Simulation summary

compound	symmetry	system	theory	remark	result
Sc<sub>2</sub>PBr<sub>2</sub>Cl	Pmmm	-	PBE	-	density of states within about 0.4 eV of the Fermi energy 0.326 states/eV per atom; G<sub>Hill</sub> 32.90 GPa; Young's modulus (Voigt–Reuss–Hill average) 82.66 GPa; highest zone-center phonon frequency of the computed cell 248.7 cm-1; mixing energy relative to Sc<sub>2</sub>PBr<sub>3</sub> and Sc<sub>2</sub>PCl<sub>3</sub> in the P4/mmm structure 20.01 meV/atom
Au3Ag3Sn2	Amm2	neutral Au vacancy (site 1 of 2), 32-atom cell	PBE+D3	-	density of states within about 0.4 eV of the Fermi energy 0.302 states/eV per atom
Mo<sub>2</sub>HfWSe<sub>8</sub>	Pmm2	-	GFN1-xTB (tight binding)	doubtful: it relaxed to a cell whose proportions differ from the given one's by over 8%	density of states within about 0.4 eV of the Fermi energy 0.342 states/eV per atom; G<sub>Hill</sub> 18.23 GPa; Young's modulus (Voigt–Reuss–Hill average) 48.05 GPa; highest zone-center phonon frequency of the computed cell 278.6 cm-1
Al<sub>2</sub>CuNi	P4/mmm	Ag incorporated on the Cu sublattice (AgCu), 12.5% Ag doping	LDA	-	density of states within about 0.4 eV of the Fermi energy 0.234 states/eV per atom